First-principles data

compound, symmetry, case, functional, remark, result
MgNi2SbO6, "R3, #146", "Cd substitutional on Ni (Cd_Ni) (site 2 of 2), substituted fraction x = 1/8", HISS, -, net spin moment of the cell 10 μB; largest spin moment on one atom 1.711 μB
InAl5P6, C222, "neutral P vacancy (next to 4 Al), 24-atom cell", TASK, -, net spin moment of the cell 1 μB; largest spin moment on one atom 0.086 μB
wolframite-type NiMoO4, -, "Se substitutional on Ni (Se_Ni), substituted fraction x = 1/4", PBEsol+U, not the ground state, net spin moment of the cell 8 μB; largest spin moment on one atom 1.819 μB
sanmartinite (ZnWO4), -, "Sc substitutional on Zn (Sc_Zn), dopant: Sc, 25%", AM05, doubtful, net spin moment of the cell 0.411 μB; largest spin moment on one atom 0.123 μB
M-YTaO4, "C2/c, #15", "Cr substitutional on Y (Cr_Y), substituted fraction x = 1/4", r2SCAN, -, net spin moment of the cell 3 μB; largest spin moment on one atom 2.859 μB
Al2O3, "Pbcn, #60", "Te substitutional on Al (Te_Al), substituted fraction x = 1/16", SCAN+rVV10, -, net spin moment of the cell 0.998 μB; largest spin moment on one atom 0.424 μB
Ga5Al2P7, "R3m, #160", "neutral Li at an interstitial site (Li_i), 42-atom supercell", LDA, doubtful, net spin moment of the cell 0.000 μB; largest spin moment on one atom 0.000 μB
ramsdellite TiO2, -, "Re substitutional on Ti (Re_Ti), substituted fraction x = 1/8", r2SCAN+rVV10, -, net spin moment of the cell 3 μB; largest spin moment on one atom 1.530 μB
two-layer pseudowollastonite (CaSiO3), "C2/c, #15", "Ag substitutional on Ca (Ag_Ca) (site 2 of 2), substituted fraction x = 1/6", r2SCAN, -, net spin moment of the cell 1 μB; largest spin moment on one atom 0.512 μB
Fe2O3, "R-3c, #167", "P substitutional on O (P_O), substituted fraction x = 1/24", SOGGA, "doubtful: the cells may be in different spin or electronic states, so their differences needn't come from the stated change", net spin moment of the cell 49.4 μB
TiRuO3, "R-3, #148", "neutral Ru-site vacancy (V_Ru), 40-atom supercell", PBEsol, -, net spin moment of the cell 2 μB; largest spin moment on one atom 0.264 μB
KLiRhF6, "P312, #149", "neutral F interstitial (F_i), 27-atom supercell", PBEsol, -, net spin moment of the cell 4 μB; largest spin moment on one atom 0.739 μB
CaCuW2O8, "P-1, #2", "neutral O-site vacancy (V_O) (site 3 of 4), 36-atom supercell", r2SCAN, -, net spin moment of the cell 1 μB; largest spin moment on one atom 0.604 μB
Mg3Zn3S4Se2, P3m1, "Sb substituting for Zn (site 2 of 3), 1 in 12", PBEsol, -, net spin moment of the cell 1 μB; largest spin moment on one atom 0.294 μB
CsK2InCl6, "R3, #146", "Ba substitutional on K (Ba_K) (site 2 of 2), substituted fraction x = 1/6", PBEsol, -, net spin moment of the cell 1 μB; largest spin moment on one atom 0.341 μB
2H-WTe2, P63/mmc, "Ru substituting for W, 25% Ru", LDA, "doubtful: the moment doesn't fit the electron count, so bands are partly filled on this k-mesh", net spin moment of the cell 0.617 μB; largest spin moment on one atom 0.427 μB
rock-salt MgSe, -, "Bi substitutional on Se (Bi_Se), substituted fraction x = 1/27", mBEEF, -, net spin moment of the cell 0.999 μB; largest spin moment on one atom 0.303 μB
spinel Ni2GeO4, -, "H substitutional on O (H_O), substituted fraction x = 1/16", WC, -, net spin moment of the cell 15 μB; largest spin moment on one atom 1.572 μB
L12 CoPt3, -, "Ta substitutional on Co (Ta_Co), substituted fraction x = 1/8", PBEsol, doubtful, net spin moment of the cell 19.13 μB
TaNO, "I41md, #109", "neutral Ta-site vacancy (V_Ta), 30-atom supercell", r2SCAN+D3(BJ), -, net spin moment of the cell 3 μB; largest spin moment on one atom 1.481 μB
orthorhombic perovskite SrZrO3, "Pnma, #62", "Ag substitutional on Zr (Ag_Zr), substituted fraction x = 1/8", r2SCAN, doubtful, net spin moment of the cell 0.111 μB; largest spin moment on one atom 0.043 μB
ZrGeO4, "C2/c, #15", "Sc substitutional on Zr (Sc_Zr), substituted fraction x = 1/4", PBEsol, doubtful: it relaxed to a cell whose proportions differ from the given one's by over 8%, net spin moment of the cell 0.998 μB; largest spin moment on one atom 0.075 μB
VNbO4, "I-4m2, #119", "P substitutional on O (P_O) (next to 1 Nb and 2 V), substituted fraction x = 1/20", HSEsol, -, net spin moment of the cell 7 μB; largest spin moment on one atom 1.646 μB
Sr2Ta2O7, C2/m, "N substituting for O (3-fold site), 1 in 21", r2SCAN, -, net spin moment of the cell 1 μB; largest spin moment on one atom 0.667 μB
PuO2, Fm-3m, "neutral O interstitial, 24-atom cell", HSE06, -, net spin moment of the cell 30 μB; largest spin moment on one atom 3.728 μB
ordered Zr0.5Ti0.5I2, -, "Nb substitutional on Zr (Nb_Zr) in a sheet, substituted fraction x = 1/6", HSE06, -, net spin moment of the cell 1 μB; largest spin moment on one atom 1.359 μB
KCl, -, "O substitutional on Cl (O_Cl), dopant: O, 12.5%", LDA, -, net spin moment of the cell 1 μB; largest spin moment on one atom 1.007 μB
Mg6SiO8, "Fm-3m, #225", "Au substitutional on Mg (Au_Mg), substituted fraction x = 1/12", PBEsol, doubtful, net spin moment of the cell 0.500 μB; largest spin moment on one atom 0.250 μB
BeTe, F-43m, "Fe substituting for Be, 1 in 16", PBEsol+U, "doubtful: the moment doesn't fit the electron count, so bands are partly filled on this k-mesh", net spin moment of the cell 3.841 μB; largest spin moment on one atom 3.484 μB
AlBN2, "P3m1, #156", "Ge substitutional on B (Ge_B), substituted fraction x = 1/9", PBEsol, -, net spin moment of the cell 0.999 μB; largest spin moment on one atom 0.191 μB
Cs2HfF4Cl2, C2/m, "neutral F vacancy, 36-atom cell", r2SCAN+D3(BJ)-ATM, -, net spin moment of the cell 1 μB
In2Ga5Sb7, I-4m2, "Hg substituting for Ga (site 2 of 3), 1 in 10", r2SCAN+D3(BJ), doubtful, net spin moment of the cell 0.407 μB; largest spin moment on one atom 0.048 μB